First-principles data

Q: What does PBEsol on HSE06 geometries give for phosphorus incorporated on the oxygen sublattice in alpha-alumina (R-3c) (charge 0, spin 1/2, about C2 symmetry, nucleus: Al with 5 O at 1.78 to 2.12 Å and 1 P at 2.12 Å, 2.12 Å from the atom with the most spin, mean of 2 alike) (remark: the isotropic part lacks core polarization)?
A: The a_iso(²⁷Al) is -18.3 MHz and the ²⁷Al dipolar hyperfine coupling b (A_∥ = a_iso + 2b) is 0.86 MHz.

Task: estimate the HSE06 hybrid DFT result for a complex of a nitrogen self-interstitial and hydrogen in an interstitial position in wurtzite aluminum nitride (charge -1, spin 1/2, about Cs symmetry, nucleus: Al with 4 N at 1.76 to 1.92 Å, 1.76 Å from the atom with the most spin) (remark: this charge is never the stable one; the isotropic part lacks core polarization).
Answer: a_iso(²⁷Al) -26.4 MHz and ²⁷Al dipolar hyperfine coupling b (A_∥ = a_iso + 2b) 2.85 MHz